[HSE06-D3(BJ)//r2SCAN+rVV10] a-HfO2 (6.7 OH/nm²), GaCl3 adsorbed on a full inhibitor layer of aniline (bound by aniline + OH* → C6H6N* + H2O; 4.2 per nm²), less one molecule per cell,, 1.19 nm² cell (remark: not checked against measurements; one patch of a glass that a learned potential made): molecular adsorption energy (negative if bound) = -1.22 eV